Calculated properties

a-SiO$_2$ (4.1 OH/nm²), reaction O-[C4H12NSi]* + Hf(MeCp)2Me2 → O-Hf(MeCp)2Me* + [C4H12NSi]Me (Hf(MeCp)2Me2 = dimethylbis(methylcyclopentadienyl)hafnium) at a full inhibitor layer of bis(dimethylamino)dimethylsilane (bound by SiMe2(NMe2)2 + H* → SiC4H12N* + C2H7N; 2.1 per nm²), less one molecule per cell,, 1.45 nm² of surface per supercell | rev-vdW-DF2//r2SCAN+rVV10 (remark: not checked against measurements; a higher saddle may lie on the way; from a constrained structure, not a true saddle; one patch of a glass that a learned potential made; the reference layer relaxed to a lower form; the slab has a lower form; the true top may be higher) | energy of the transition state with respect to the separated reactants 2.00 eV | surface reaction barrier starting from the adsorbed state 2.80 eV
SiHI* dissociation to SiI* + H* on Si-terminated RhSi(011), a MnP-type structure indexed with b < a < c | harmonic transition-state theory on optB88-vdW//rev-vdW-DF2 (remark: the same calculation in rev-vdW-DF2 missed its lab check on barriers) | log10(k$_f$/s⁻¹) at 200 °C 10.0 | log10(k$_f$/s⁻¹) at 300 °C 10.5 | log10(k$_f$/s⁻¹) at 400 °C 10.8 | log10 k$_b$ (s⁻¹ per site, unit coverages) at 300 °C 11.3
gas-phase reaction CH3N(CH3)CHCH2 → HN(CH3)2 + C2H2 | r2SCAN+rVV10//PBE0-D3(BJ) (remark: not checked against measurements) | ΔH$_{rxn}$ at 298 K 186.6 kJ/mol
rutile TiO2 with 2 Al for Ti and 1 O vacancy in 16 formula units, lowest arrangement found, (101) film at 0% biaxial strain, space group Cm, the ideal rutile cell's axes, single domain at 0 K and fixed strain | DFT (PBEsol) (remark: the same calculation in r2SCAN+rVV10 missed its lab check; functionals give different space groups; for one orientation of the dopants; seems to include a switch that may be irreversible; the cell is polar, so this may be a frozen ferroelectric's response; r2SCAN+rVV10 missed a lab check of how strain shifts anatase's soft mode; undoped rutile TiO2 comes out much too soft) | field-induced polarization perpendicular to the film at 1 MV/cm, for the softer field polarity 30.52 μC/cm² | electrostatic energy density stored at 1 MV/cm in the dielectrically softer direction along the film normal 4.51 J/cm³
CoAl (space group Pm-3m), free-standing 1.2 nm thick (110) film, 6 atomic layers, with 8.9 H atoms/nm² adsorbed in an ordered layer on the top face | DFT (PBEsol) | density of states at the Fermi energy per conductor atom 0.399 states/(eV atom)
a single Cu adatom on Cu(100) with Zn in a quarter of its top layer | transition-state theory on RPBE with r2SCAN+rVV10's prefactor (remark: not checked against measurements; the added element's arrangement is assumed) | hopping rate per path in the easiest direction at 25 °C 25000 s⁻¹ | hopping rate per path in the easiest direction at 100 °C 1.1e+06 s⁻¹ | hopping rate per path in the easiest direction at 250 °C 8.1e+07 s⁻¹ | hopping rate per path in the easiest direction at 400 °C 8.8e+08 s⁻¹
amorphous HfO2 with 6.7 OH per nm², reaction SiMe2(NMe2)2 → SiMe2(NMe2)* + NMe2* (SiMe2(NMe2)2 = bis(dimethylamino)dimethylsilane), 1.19 nm² cell, gas at 10 Pa | transition-state theory on optB88-vdW//r2SCAN+rVV10 (remark: r2SCAN+rVV10 missed its lab check on sticking probabilities; one patch of a glass that a learned potential made; with estimated vibrations) | log10 of the rate constant from the adsorbed state in s⁻¹ at 250 °C -1.8
InGaZnO$_4$ (indium gallium zinc oxide) (space group P2/m), aluminum-on-zinc substitution (Al$_{Zn}$), Ga and Zn ordered in rows, charge +1, Cs symmetry, atom: the defect's Al, with 5 O as neighbours | DFT (r2SCAN) | maximum eigenvalue of the atom's 3×3 on-site Hessian block (all other atoms frozen) 26.7 eV/Å² | self-force constant along the middle principal axis with the rest of the lattice frozen 25.4 eV/Å² | on-site force constant along the softest direction (all other atoms fixed) 13.2 eV/Å²
TiN (titanium nitride) (space group Fm-3m), [110] compression with full transverse and shear relaxation | DFT (r2SCAN) | lateral strain normal to both the load axis and [001] at 0.8% axial compression 0.3 % | lateral strain normal to both the load axis and [001] at 2% axial compression 0.7 % | lateral strain normal to both the load axis and [001] at 4% axial compression 1.4 % | lateral strain normal to both the load axis and [001] at 6% axial compression 2.3 % | lateral strain normal to both the load axis and [001] at 8% axial compression 3.2 % | lateral strain normal to both the load axis and [001] at 10% axial compression 4.0 %
rutile GeO2 (space group P42/mnm), Cu on Ge's site, in its lowest form at each charge | hybrid DFT (HSE06) (remark: the supercell may bias an open shell's anisotropy; not checked against measurements) | dE_f/dε for biaxial strain in the (001) plane, tension positive, q = 0 -63 meV/% | formation energy change per unit tensile strain under [100] uniaxial stress, defect charge 0 -17 meV/%
AlN(10-10), with one F on each top Al and one H on each top N, etch step *AlF + *NH + HF(g) + H2O(g) → *AlF-F + *NH-H + H2O(g) (HF splitting its H-F bond over AlF and NH, with H2O as the proton's relay), 0.93 nm² cell | transition-state theory on rev-vdW-DF2//r2SCAN+rVV10 (remark: not checked against measurements; the products lie above the transition state) | log10 k (k in s⁻¹, reaction from the adsorbed state, 25 °C) -12.4 | log10 k (k in s⁻¹, reaction from the adsorbed state, 250 °C) -2.3 | log10 k (k in s⁻¹, reaction from the adsorbed state, 600 °C) 3.0
aqueous half-reaction [MoO2(H2O)4]²⁺ + e⁻ ⇌ [MoO(OH)2(H2O)3]⁺ | PBE0-D3(BJ)/SMD//B3LYP-D4 with no outer waters and a literature proton hydration energy (remark: the same calculation in ωB97M-V/SMD missed its lab check; the method's mean absolute error on like measurements is 0.38 V) | E° vs SHE 1.00 V